Calculated properties

diffusion of the Ti self-interstitial along the coincidence interface of C54 TiSi2(001) with Si-terminated 3C-SiC(111), matched at 3:7 surface cells, rotated by 10.7°, SiC strained by 1.6% and 1%, with a the shortest axis and c the longest by RPBE (remark: the same calculation in r2SCAN missed its lab check; an idealized interface; may depend on the cell's width; the defect's lowest form includes an antisite, and might come apart; a path might leave an antisite behind; not relaxed in its magnetic state) -> ΔE_m ([110]) 2.23 eV, E_m in the plane, perpendicular to [110] 2.23 eV, lowest-direction migration energy relative to bulk 1.28 eV, migration barrier in the easiest direction minus the bulk's, plus the segregation energy -0.85 eV
amorphous Al2O3 surface with an OH density of 7.2 nm⁻², reaction MoCl5 → MoCl4* + Cl* at a full inhibitor layer of butylphosphonic acid (bound by BuPO3H2 + OH* → PC4H10O3* + H2O; 5.4 per nm²), less one molecule per cell,, 1.11 nm² cell, gas at 10 Pa by transition-state theory on optB88-vdW//r²SCAN+rVV10 (remark: not checked against measurements; an unconfirmed saddle; one patch of a glass that a learned potential made; the reference layer relaxed to a lower form; the slab has a lower form; with estimated vibrations) -> log10 k_fwd (k_fwd in s⁻¹, adsorbed reactant) at 400 °C -2.7
N2H4 adsorbate on the Ru(0001) slab with a pre-existing adlayer of 1.3 Cp rings/nm², 1.59 nm² cell by rev-vdW-DF2 -> Bader charge on the adsorbate (net) 0.14 e, Δφ on adsorption -0.68 eV, maximum harmonic vibrational wavenumber of the adsorbate 3361 cm^-1
reaction Ni(acac)2(g) + 4 SiH2Cl2(g) → NiSi2(s) + 2 CH3C(O)CHCCH2(g) + 2 SiCl2(g) + H2(g) + 4 HCl(g) + 2 H2O(g), acac: acetylacetonate by optB88-vdW//rev-vdW-DF2 (remark: this method missed its lab check, putting depositions too far uphill) -> electronic energy change of the reaction, ΔE 8.47 eV, reaction free energy ΔG(T = 200 °C, p_i = 1 bar for each gas) 3.74 eV, reaction free energy ΔG(T = 300 °C, p_i = 1 bar for each gas) 2.82 eV, reaction free energy ΔG(T = 400 °C, p_i = 1 bar for each gas) 1.91 eV
encounter complex for gas-phase conversion of MoOCl3 and AlH(CH3)2 into MoH(O)Cl2 and Al(CH3)2Cl by ligand exchange, doublet by ωB97X-D3(BJ) -> net spin population on the first reactant fragment 0.99
H_i near the a-Al2O3/a-SiO2 interface, 2.1 Å into the amorphous Al2O3 from interface 1, bonded to 1 O at charge +1, bonded to 2 Al at charge -1, Fermi level at the VBM of amorphous Al2O3, against H2 molecules by HISS (remark: one site in one model; its depth differs with its charge; not checked against measurements) -> E^f (q = +1) -3.07 eV, E^f (q = -1) 5.18 eV
gaseous NbMe3, name: trimethylniobium by ωB97M-V//ωB97X-D3(BJ) -> Nb 4d AO contribution to the ionized MO (vertical ionization) 91 %, H 1s AO contribution to the ionized MO (vertical ionization) 6 %, r_rms of the orbital vacated on vertical ionisation 1.3 Å
atomic H adsorbed on 4H-SiC(0001), with one H on each top Si atom, coverage 1.02 per nm², reacted: H2 (with H from the surface, unbound) by RPBE-D3//r²SCAN+rVV10 (remark: not checked against measurements; other products may be lower) -> reactive adsorption energy from the gas (negative if exothermic) -0.76 eV
OH-terminated amorphous HfO2 (6.7 OH nm⁻²), N atom (bonded to 2 C and Hf, and to Hf of the surface) of intact adsorbed HfCp(NMe2)3, coverage 0.84 per nm² by r²SCAN on r²SCAN+rVV10 geometries (remark: one small patch, and a learned potential made the glass; at best metastable, as a reacted form is lower; a bond of the surface opens) -> atoms-in-molecules (AIM) charge on N in the ground state -1.26 e, atoms-in-molecules (AIM) charge on N with the core vacancy present and its charge counted -1.19 e, increase in the adsorbate's Bader electron population with the core hole (an overestimate of the charge transfer) 0.16
gaseous GeCl2(py), name: dichloro(pyridine)germanium by B2GP-PLYP-D3(BJ)//ωB97X-D3(BJ) (remark: not checked against measurements) -> IP_vert 8.73 eV, adiabatic ionisation potential (AIP) 7.99 eV, VEA 0.47 eV, adiabatic electron affinity E_ea 0.96 eV, anion vertical detachment energy 1.28 eV
aqueous oxidation of the Si-H bond of Si(OH)-H on an edge of a ten-atom cage cut from silicon and capped with H, as on a (100) face (a cluster model of silicon) by peracetic acid, 3 further explicit waters, etchant at 1 mol/L, multistep oxidation by LC-ωPBE-D3(BJ)/SMD//B3LYP-D4 (remark: this method missed its lab check) -> free energy of the pre-reaction complex with respect to the isolated reactants at 25 °C 13.7 kJ/mol, ΔG_TS1 vs. isolated reactants (Si–O bond making plus 3 H transfers, T = 25 °C) 74.8 kJ/mol, ΔG of the adduct intermediate with respect to the separate reactants at 25 °C 39.1 kJ/mol, Gibbs energy of the second transition state relative to the separated reactants (H-O forms, Si-H breaks, O-O breaks and 3 H transfers, 25 °C) 111.4 kJ/mol, free energy of the product complex with respect to the isolated reactants at 25 °C -424.2 kJ/mol
O_i in a-In-Ga-Zn-O (In:Ga:Zn = 2:1:1), at a site where it rests at charge 0 as a peroxide ion, with O bonded to Zn at 2.09 Å, Zn at 2.13 Å, In at 2.36 Å, and O bonded to Ga at 1.95 Å, Zn at 2.08 Å, In at 2.36 Å, Fermi level at the conduction band minimum, against ½O2 by HISS (remark: a learned potential made the glass; not checked against measurements, and a related check on crystals missed; one site in one model; includes a lasting rearrangement of the glass) -> defect formation energy E^f[X^q] for q = -2 -2.19 eV
one Nb atom on free-standing graphene with a six-atom hole (one ring) whose 6 rim atoms each carry one H by r²SCAN+rVV10 (remark: this method missed its lab check; the highest hop lies on one face, not in the crossing) -> energy at the top of the pass-through barrier, relative to the atom far from the sheet -0.75 eV, relative energy of the pass-through transition state (zero: Nb atom in its bulk) 6.01 eV, energy at the through-sheet saddle point with respect to an adatom on the defect-free sheet 0.49 eV
V_O in amorphous Ga-Zn-O (Ga:Zn = 2:1 at. ratio), Fermi level at the conduction band minimum, against ½O2 by DD-PBE0 (remark: a learned potential made the glass; not checked against measurements) -> σ(E_f) at the most stable site across samples, q = +2 0.35 eV, σ(E_f) at the most stable site across samples, q = 0 0.14 eV
(100) 180° domain wall in tetragonal PbTi0.500Zr0.500O3, one random arrangement of 180 sites by r²SCAN+rVV10 -> monodomain lattice parameter a 4.004 Å, lattice parameter c of a single domain 4.211 Å
gas-phase dissociation PtMe(cod) → Pt(cod) + CH3, cod: 1,5-cyclooctadiene by PBE0-D3(BJ)//ωB97X-D3(BJ) (remark: not checked against measurements) -> bond strength (BDE, 0 K) 2.71 eV
a single Pt adatom on Ti(0001) by RPBE (remark: the same calculation in r2SCAN+rVV10 missed its lab check on metal adatoms) -> E_ads (vs. isolated atom, negative = bound) -6.574 eV
YF3(010), reaction YCl3* → Y vacancy + YCl3(g) at a top Y atom (originally bonded to 8 F), 1.66 nm² cell by ωB97M-V//r²SCAN+rVV10 (remark: not checked against measurements) -> etch product desorption energy 6.52 eV
reaction SiCH3* + H* → CH4* + Si* on Si-terminated tetragonal WSi2(112) by RPBE//rev-vdW-DF2 (remark: not checked against measurements) -> Δ_rE for separately adsorbed species 0.32 eV
cubic BN, La substitutional on B, neutral, 1e20 defects/cm³ by HSE06 (partly with r²SCAN force constants) + T-matrix and Boltzmann transport (remark: the same calculation in r2SCAN missed its lab check; from a small supercell, whose images affect the defect strongly) -> average rate of phonon scattering by defects at 3 THz 10 ns⁻¹, average rate of phonon scattering by defects at 4 THz 310 ns⁻¹, average rate of phonon scattering by defects at 6 THz 130 ns⁻¹, average rate of phonon scattering by defects at 8 THz 69 ns⁻¹, average rate of phonon scattering by defects at 12 THz 99 ns⁻¹, average rate of phonon scattering by defects at 16 THz 140 ns⁻¹
clean (110) surface of tungsten, reaction HfI4 → HfI3* + I* at a full inhibitor layer of acetic acid (bound by AcOH → C2H3O2* + ½ H2; 7.4 per nm²), 1.48 nm² cell, gas at 10 Pa by transition-state theory on r²SCAN+rVV10 (remark: not checked against measurements; from a constrained structure, not a true saddle; the final products' energy is unknown; with estimated vibrations) -> log10 of the site-normalised net rate (s⁻¹) at 150 °C, parallel reactions not considered -45.3, log10 of the site-normalised net rate (s⁻¹) at 250 °C, parallel reactions not considered -37.0, log10 of the site-normalised net rate (s⁻¹) at 350 °C, parallel reactions not considered -31.4
Si, Ti substitutional, in its lowest form at each charge by r²SCAN -> elastic dipole P at charge 0, with P_ij = P δ_ij (positive for expansion of the host) 5.6 eV
AlMe2Cl adsorbed on amorphous Si3N4 with 4.3 NH2 and 4.3 NH per nm², coverage 0.86 per nm², intact by rev-vdW-DF2//r²SCAN+rVV10 (remark: not checked against measurements; one small patch, and a learned potential made the glass; counts from the monomer, though the vapour can be largely dimers; the surface is metastable, as it has a lower form) -> E_ad (negative values indicate attraction to the surface) -1.81 eV
orthorhombic ZrSi2 in No. 63, (100) top surface, current along [001], single crystal with fully diffuse surfaces by r²SCAN + a Boltzmann size-effect model (remark: not checked against measurements; its bulk resistivity comes from a calculation that missed its lab check) -> 295 K resistivity of a 5 nm-thick film 31.8 uOhm cm, 295 K resistivity of a 10 nm-thick film 22.6 uOhm cm, 295 K resistivity of a 20 nm-thick film 17.4 uOhm cm
H-containing amorphous SiOCN (11 at.% H, simulated as Si40O40N18C10H14), reaction Si-N + HCl → Si-Cl + H-N of one molecule with one Si-N bond, at one 1.81 Å bond picked as typical, with the attacked Si bonded to 2 O and 2 N, and the leaving N to 3 Si at angles of 106° and 127° to the bond by transition-state theory on r²SCAN+rVV10 (remark: not checked against measurements; the glass is a bond-switching model; rough, as the saddle's unstable mode wasn't resolved; no tunnelling or back reaction) -> log10 of the frequency factor in s⁻¹ at 900 °C, zero-point term included 11.9
the gas-phase oxidative addition CoCp(CO) + CH3OH → CoH(CH3O)Cp(CO) by ωB97M-V//ωB97X-D3(BJ) (remark: this method missed its lab check on transition metals' reaction enthalpies) -> molar reaction enthalpy Δ_rH at T = 298 K 48.0 kJ/mol, ΔG_rxn (100 °C, 1 bar) 116.3 kJ/mol, ΔG_rxn (200 °C, 1 bar) 135.0 kJ/mol, ΔG_rxn (300 °C, 1 bar) 153.5 kJ/mol, ΔG_rxn (400 °C, 1 bar) 171.9 kJ/mol
two-atom system of uncharged Ca and Pd in free space, lowest electronic state found, relative to the separate atoms by scalar-relativistic Hartree-Fock (remark: not checked against measurements) -> E_int at R = 2 Å 1.021 eV
the reaction Ti(N(CH3)2)3(NH2)(Cp)* → Ti(N(CH3)2)3Cp(NH)* + H* on N/Ti-terminated TiN(100) by r²SCAN+rVV10//rev-vdW-DF2 (remark: the same calculation in rev-vdW-DF2 missed its lab check) -> reaction barrier measured from the adsorbed reactant 1.08 eV
gas-phase electron-impact dissociative ionization e + IrCl3(NH2) → IrCl2(NH2)⁺ + Cl + 2e by ωB97M-V//ωB97X-D3(BJ) (remark: not checked against measurements) -> thermodynamic threshold (T = 0 K) 11.01 eV
rocksalt-structured MgO/CaO superlattice with (110) interfaces, 2 and 2 cation planes in turn, stress-free, space group Pmmn, pseudocubic axes a ≤ b by LDA (remark: the same calculation in PBEsol on the r2SCAN+rVV10 structure missed its lab check) -> clamped-ion permittivity ε_∞,a 3.60, relative permittivity at optical frequencies for E ∥ b 3.60, high-frequency dielectric constant along c 3.67
NH* → H* + N* on the Si-terminated PtSi(011) surface (b < a < c setting) by harmonic transition-state theory on optB88-vdW//rev-vdW-DF2 (remark: the same calculation in rev-vdW-DF2 missed its lab check on barriers; the surface itself rearranges) -> log10 of the forward rate constant in s⁻¹ at 200 °C -5.4, log10 of the forward rate constant in s⁻¹ at 300 °C -2.2, log10 of the forward rate constant in s⁻¹ at 400 °C 0.0, common logarithm of the rate constant of the back reaction in s⁻¹ per site, at 300 °C and unit coverages 2.5
trigonal Cu2Al3 in No. 164, jump of one host Al atom into a neighboring Al vacancy, 2.8 Å jump with fractional vector 0.33, 0.67, 0.3, from the 2d Al site to an equivalent one by GGA-PBEsol (remark: not checked against measurements) -> migration energy E_m 0.43 eV